| Compound | Symmetry | Theory | Result | measured |
|---|---|---|---|---|
| YSc3Rh4Te4 | P-43m | r2SCAN+rVV10 | ρ 7.56 g/cm³; energy relative to competing phases 12 meV per atom; E_coh 5.39 eV/atom | - |
| Sm2YAu3Sb4 | Cc | DFT-r2SCAN | ρ 9.84 g/cm³; energy relative to competing phases 0 meV per atom | - |
| BaSrCa5Bi2SiO6 | Fmm2 | DFT-r2SCAN | ρ 4.82 g/cm³; energy relative to competing phases 62 meV per atom; E_coh 5.11 eV/atom | - |
| Al4AsP3 | P3m1 | r2SCAN+rVV10 | ρ 2.73 g/cm³; energy relative to competing phases 11 meV per atom; E_coh 4.28 eV/atom | - |
| VAs | P6_3/mmc | r2SCAN+rVV10 | ρ 6.33 g/cm³; energy relative to competing phases 114 meV per atom; E_coh 4.55 eV/atom; D(EF) 0.31 per eV per atom | VAs (Pnma): density = 6.28 g/cm³ |
| Ge3P2Se3 | R3m | r2SCAN+D4 | ρ 4.70 g/cm³; energy relative to competing phases 222 meV per atom | - |
| Sr2RuSi | R3m | r2SCAN+rVV10 | ρ 4.11 g/cm³; energy relative to competing phases 127 meV per atom; E_coh 4.19 eV/atom; D(EF) 0.66 per eV per atom | - |
| Ba2(PO4)I | Pbca | r2SCAN+rVV10 | ρ 4.63 g/cm³; energy relative to competing phases -9 meV per atom; E_coh 5.60 eV/atom | - |
| ScIn7O12 | C2/c | DFT-r2SCAN | ρ 6.67 g/cm³; energy relative to competing phases 11 meV per atom; E_coh 4.84 eV/atom | - |
| NaMg2HfZr2 | P-6m2 | r2SCAN+rVV10 | ρ 4.99 g/cm³; energy relative to competing phases 99 meV per atom; E_coh 3.82 eV/atom; D(EF) 0.70 per eV per atom | - |
| YMn2Si2 | I4/mmm | SCAN | ρ 5.43 g/cm³; D(EF) 0.39 per eV per atom | density = 5.18 g/cm³ (ThCr2Si2 type, powder, 293 K, from lattice constants, neutron diffraction) |
| LiTl5Ag4S10 | I-4 | r2SCAN+rVV10 | ρ 5.95 g/cm³; energy relative to competing phases 17 meV per atom; E_coh 3.15 eV/atom | - |
| Hf3Pb2C2 | P-6m2 | DFT-r2SCAN | ρ 12.61 g/cm³; energy relative to competing phases 23 meV per atom; E_coh 6.44 eV/atom; D(EF) 0.25 per eV per atom | - |
| Ca2Sb | I4/mmm | r2SCAN+rVV10 | ρ 3.59 g/cm³; energy relative to competing phases -3 meV per atom; E_coh 3.47 eV/atom | Ca2Sb (I4mm): density = 3.65 g/cm³ (single crystal) |
| Cs2BiInS4 | P2/c | r2SCAN+rVV10 | ρ 5.24 g/cm³; energy relative to competing phases 58 meV per atom; E_coh 3.40 eV/atom | - |
| Zr4CuAl7 | P2/m | DFT-r2SCAN | ρ 4.96 g/cm³; energy relative to competing phases -13 meV per atom; E_coh 4.92 eV/atom; D(EF) 0.43 per eV per atom | - |
| Pd2Cu | P-3m1 | DFT-r2SCAN | ρ 10.99 g/cm³; energy relative to competing phases 24 meV per atom; E_coh 4.08 eV/atom; D(EF) 1.09 per eV per atom | - |
| MgHgS2 | P-4m2 | r2SCAN+rVV10 | ρ 5.63 g/cm³; energy relative to competing phases 240 meV per atom; E_coh 2.91 eV/atom | - |
| Sc2Ti4N5 | C2/m | DFT-r2SCAN | ρ 4.83 g/cm³; energy relative to competing phases 26 meV per atom; E_coh 6.50 eV/atom; D(EF) 0.38 per eV per atom | - |
| ZnSiAs2 | P-4m2 | DFT-r2SCAN | ρ 4.71 g/cm³; energy relative to competing phases 45 meV per atom; E_coh 3.20 eV/atom | ZnSiAs2 (chalcopyrite, I-42d): density = 4.72 g/cm³ (298 K, X-ray) |
| Cs2CaMgCl6 | Fm-3m | r2SCAN+rVV10 | ρ 3.22 g/cm³; energy relative to competing phases -2 meV per atom; E_coh 3.87 eV/atom | - |
| rock salt AmN | - | DFT-r2SCAN | ρ 13.64 g/cm³; energy relative to competing phases -167 meV per atom; E_coh 4.84 eV/atom; D(EF) 1.02 per eV per atom | density = 13620 kg/m³, or 13.62 g/cm³ (298 K) |
| BaSrOCl2 | C2/m | DFT-r2SCAN | ρ 3.84 g/cm³; energy relative to competing phases 51 meV per atom; E_coh 4.76 eV/atom | - |
| Pd5AgAu3In | P4/nmm | DFT-r2SCAN | ρ 13.69 g/cm³; energy relative to competing phases 17 meV per atom; E_coh 3.86 eV/atom; D(EF) 0.36 per eV per atom | - |
| Pr2HfS5 | Pnma | DFT-r2SCAN | ρ 5.93 g/cm³; energy relative to competing phases -28 meV per atom | - |
| FeSi-type RuGe | - | DFT-r2SCAN | ρ 10.09 g/cm³; energy relative to competing phases 7 meV per atom; E_coh 5.35 eV/atom | - |
| AgMg2AlS4 | I-42m | r2SCAN+rVV10 | ρ 2.98 g/cm³; energy relative to competing phases 22 meV per atom; E_coh 4.13 eV/atom | - |
| AgSO4 | C2/c | DFT-r2SCAN | ρ 4.02 g/cm³; energy relative to competing phases -18 meV per atom; E_coh 3.88 eV/atom | - |
| CuNbMo2Se6 | P2/m | r2SCAN+rVV10 | ρ 6.91 g/cm³; energy relative to competing phases 39 meV per atom; E_coh 4.63 eV/atom | - |
| La3Al2CrO9 | C2 | DFT-r2SCAN | ρ 6.60 g/cm³; energy relative to competing phases 7 meV per atom; E_coh 6.67 eV/atom | - |
| La2Po3 | R-3m | DFT-r2SCAN | ρ 6.89 g/cm³; energy relative to competing phases 96 meV per atom; E_coh 4.35 eV/atom | - |
| Sr3SbBO3 | P6_3/mmc | DFT-r2SCAN | ρ 4.35 g/cm³; energy relative to competing phases -56 meV per atom; E_coh 5.42 eV/atom | - |